First-principles data

Au₄Ga₃Sb₃ (P3m1, no. 156), In atom occupying an Au lattice site (In_Au) (site 3 of 4), 1/12 substitution; DFT (PBEsol); substitution energy 0.84 eV
CsBF4 (Pnma), K substituting for Cs, 1 in 4; SCAN+rVV10 (remark: doubtful: it includes the strain energy of another functional's geometry); substitution energy 0.23 eV
γ-manganese tetraphosphide, Fe atom occupying a Mn lattice site (Fe_Mn) (site 2 of 2), 1/8 substitution; DFT (PBEsol) (remark: doubtful: the cell isn't fully relaxed); substitution energy 0.42 eV
In4As3Sb (I-42m), Si substituting for As (site 2 of 2), 1 in 12; DFT (PBEsol); substitution energy 1.30 eV
Zr₃Cu₄Ge₂ (P31m, no. 157), Li atom occupying a Cu lattice site (Li_Cu) (9-fold site), 1/12 substitution; DFT (r2SCAN); substitution energy 0.73 eV
Zr5Ga3 (P63/mcm), Hf substituting for Zr (8-fold site), 1 in 20; DFT (r2SCAN); substitution energy 0.08 eV
YScPt₂ (Fm3̄m, no. 225), Nb atom occupying a Sc lattice site (Nb_Sc), 1/8 substitution; DFT (r2SCAN); substitution energy 2.34 eV
K₂Li₂ZrTe₄ (C2, no. 5), Y atom occupying a Zr lattice site (Y_Zr), 1/4 substitution; vdW-DF2 (remark: doubtful: it includes the strain energy of another functional's geometry); substitution energy 0.08 eV
AgTlSn₂Cl₆ (P1, no. 1), Pb atom occupying a Sn lattice site (Pb_Sn) (3-fold site), 1/6 substitution; WC (remark: doubtful: it includes the strain energy of another functional's geometry); substitution energy -0.30 eV
Zr₆C₂N (P3̄1m, no. 162), Nb atom occupying a Zr lattice site (Nb_Zr), 1/18 substitution; PET-OMat-S (machine-learned potential); substitution energy 0.50 eV
Pb₂As₃O₆Br (P2₁/m, no. 11), Te atom occupying a Br lattice site (Te_Br), 1/4 substitution; DFT (PBEsol); substitution energy 2.52 eV
Fe3ZnC (Pm-3m), Ga substituting for Zn, 1 in 8; DFT (r2SCAN); substitution energy -0.27 eV